Na_{C} in 4H-SiC (4H polytype, hexagonal (h) C site, charge +3, Na relaxed off the site, like an interstitial beside a vacancy) was studied in HSE06 (partly with r²SCAN force constants) + T-matrix (remark: not checked against measurements; the defect's scattering is probably a little low; a weak resonance can come from the cell's size; from a small supercell, whose images affect the defect strongly), where its resonance frequency for phonon scattering equals 2.9 THz.
Within r²SCAN + T-matrix, H_{i} in BN (space group F-43m) (neutral, 1 unpaired electron) (remark: not checked against measurements; leaves out scattering by the defect's spin or reorientation) is found to have a resonance frequency for phonon scattering of 12 THz.
Within PBEsol (partly with r²SCAN force constants) + T-matrix, Pd_{C} in diamond (C) (charge +2) (remark: not checked against measurements; from a small supercell, whose images affect the defect strongly) is found to have a resonance frequency for phonon scattering of 5.6 THz.
Within r²SCAN + T-matrix, As_{N} in wurtzite GaN (space group P63mc) (neutral) (remark: not checked against measurements) is found to have a resonance frequency for phonon scattering of 3.4 THz.
Within HSE06 (partly with r²SCAN force constants) + T-matrix, Fe on Mg's site in MgO (space group Fm-3m) (charge +1, 5 unpaired electrons) (remark: not checked against measurements; the defect's scattering is probably a little low; a weak resonance can come from the cell's size; leaves out scattering by the defect's spin or reorientation) is found to have a resonance frequency for phonon scattering of 6.0 THz.
Cl_{i} in diamond cubic Si (space group Fd-3m) (charge +1) was studied in PBEsol (partly with r²SCAN force constants) + T-matrix (remark: not checked against measurements; from a small supercell, whose images affect the defect strongly; rough, as an atom is too loosely held to be harmonic), where its resonance frequency for phonon scattering equals 1.6 THz.
Fe_{Ge} in zinc-blende GeSi (space group F-43m) (ordered model, charge -1, 1 unpaired electron) was studied in PBEsol (partly with r²SCAN force constants) + T-matrix (remark: not checked against measurements; leaves out scattering by the defect's spin or reorientation; rough, as its electronic state depends on the k-points; the real, disordered material conducts heat much less well), where its resonance frequency for phonon scattering equals 1.4 THz.
Within HSE06 (partly with r²SCAN force constants) + T-matrix, Cl_{O} in wurtzite BeO (space group P63mc) (charge +1) (remark: not checked against measurements; the defect's scattering is probably a little low; a weak resonance can come from the cell's size) is found to have a resonance frequency for phonon scattering of 7.7 THz.
Si on In's site in zinc-blende InAs (space group F-43m) (charge +1) was studied in HSE06 (partly with r²SCAN force constants) + T-matrix (remark: not checked against measurements; the defect's scattering is probably a little low; a weak resonance can come from the cell's size), where its resonance frequency for phonon scattering equals 2.6 THz.
La on Zn's site in ZnInGaO4 (space group R3m) (ordered model, charge +1) was studied in PBEsol (partly with r²SCAN force constants) + T-matrix (remark: not checked against measurements; the defect's scattering is probably a little low; a weak resonance can come from the cell's size; the real, disordered material conducts heat much less well), where its resonance frequency for phonon scattering equals 1.5 THz.
Interstitial Ni in wurtzite AlN (space group P63mc) (neutral) was studied in r²SCAN + T-matrix (remark: not checked against measurements), where its resonance frequency for phonon scattering equals 4.6 THz.
Within PBEsol (partly with r²SCAN force constants) + T-matrix, Zn on Al's site in alpha-Al2O3 (space group R-3c) (charge -1) (remark: not checked against measurements; the defect's scattering is probably a little low; a weak resonance can come from the cell's size) is found to have a resonance frequency for phonon scattering of 4.3 THz.
Within HSE06 (partly with r²SCAN force constants) + T-matrix, C_{P} in zinc-blende InP (space group F-43m) (charge -1) (remark: not checked against measurements; the defect's scattering is probably a little low; a weak resonance can come from the cell's size) is found to have a resonance frequency for phonon scattering of 3.1 THz.
Within HSE06 (partly with r²SCAN force constants) + T-matrix, P_{As} in ZB GaAs (neutral) (remark: not checked against measurements) is found to have a resonance frequency for phonon scattering of 3.6 THz.
W_{Al} in zinc-blende AlAs (charge +1, 2 unpaired electrons) was studied in r²SCAN + T-matrix (remark: not checked against measurements; the defect's scattering is probably a little low; a weak resonance can come from the cell's size; leaves out scattering by the defect's spin or reorientation), where its resonance frequency for phonon scattering equals 1.9 THz.